Computed values

CdSnAsSb (R3m) | r2SCAN+SOC | near-Fermi-level density of states (DOS, window half-width ≈ 0.4 eV) 0.076 states/eV per atom
Al2Cu (010) (P2_1/m), 7.0 Å film | PBEsol (remark: doubtful) | near-Fermi-level density of states (DOS, window half-width ≈ 0.2 eV) 0.302 states/eV per atom
FeSb2O6 (100) (P4_2/mnm), 9.4 Å film | N12 | near-Fermi-level density of states (DOS, window half-width ≈ 0.2 eV) 0.245 states/eV per atom | largest on-site spin moment 3.586 μB
Ca3Mg2Ga (Cmmm) | r²SCAN | formation energy -0.22 eV/atom
Zn7S6Te (R3m), neutral Te on the Zn site (site 7 of 7), 42-atom cell | r²SCAN | theoretical largest gap near E_F 0.663 eV | theoretical energy of the lowest unoccupied state relative to the highest occupied state 0.663 eV
Rh3Ga5 (P-1), Hg dopant on a Ga site (site 2 of 5), 1 in 20 | mTASK | near-Fermi-level density of states (DOS, window half-width ≈ 0.4 eV) 0.234 states/eV per atom
stannite-type Cu2HgSiTe4, Sb dopant on a Cu site, 1 in 8 | HSE06 | theoretical energy of the lowest unoccupied state relative to the highest occupied state 0.000 eV
K2UBr6 (Fm-3m) | HSE06 (remark: doubtful: it includes the strain energy of another functional's geometry) | formation energy -1.76 eV/atom
BaSr4O5 (C2/m) | AM05 | theoretical largest gap near E_F 2.928 eV | theoretical energy of the lowest unoccupied state relative to the highest occupied state 2.928 eV
LiH2AsOF6 (Imma), neutral Li vacancy defect, 44-atom cell | r2SCAN+rVV10 | total spin moment per cell 1 μB
MgCd5ZnTe7 (R3m), Se dopant on a Te site (site 5 of 7), 1 in 21 | PBEsol | substitution energy E_sub -0.43 eV
Li2Ta3N5 (001) (C2/m), 9.6 Å film | PBEsol | theoretical electronic band gap 0.00 eV